Calculated properties

compound & case & theory & remark & ΔE for O transfer (film → electrode) [eV] \\
\hline
short-circuited Pt(110)/Pca2_1-HfO$_2$(001)/Pt(110) heterostructure & 8 cation planes thick, fcc Pt strained to fit the film, abrupt single-domain model, polarization counted from cubic fluorite, polarized from bottom to top, with one O moved from the film's outermost layer into the electrode at the top interface, one per 79 Å², neutral cell & PBEsol with a finer k-mesh on r2SCAN+rVV10 geometries & the same calculation in r2SCAN+rVV10 missed its lab check; the electrode is strained by up to 6.2%; an electrode reconstructed; the defect may be spread over several sites & 3.71 \\
short-circuited Ru(0001)/Pca2_1-HfO$_2$(001)/Ru(0001) heterostructure & 8 cation planes thick, hcp Ru strained to fit the film, abrupt single-domain model, polarization counted from cubic fluorite, polarized from bottom to top, with one O moved from the film's outermost layer into the electrode at the top interface, one per 79 Å², neutral cell & r2SCAN+rVV10 & this method missed its lab check; the electrode is strained by up to 6.4% & 4.38 \\
a shorted capacitor of polar (Pca21) Hf0.5Zr0.5O2 (001) between Hf(0001) electrodes & 8 cation planes thick, ordered alloy, hcp Hf strained to fit the film, abrupt single-domain model, polarization counted from cubic fluorite, polarized from bottom to top, with one O moved from the film's outermost layer into the electrode at the top interface, one per 79 Å², neutral cell & r2SCAN+rVV10 & this method missed its lab check; the electrode is strained by up to 5.1% & -0.46 \\